DFT results

| Compound | Case | Method | Remark | Defect formation energy for electrons exchanged with the electrode Fermi level, with respect to N2 molecules [eV] |
|---|---|---|---|---|
| N_i in an m-HfO2(010) stack with TiN(001) electrodes on both sides | at interface 1, 2.1 Å away from the last atomic plane of the electrode, 9.4×10¹³ cm⁻² | hybrid DFT (HSE06) | one site in one model; the defect moves or rebonds away from this site; includes a wider rearrangement of the stack; not checked against measurements | -3.36 |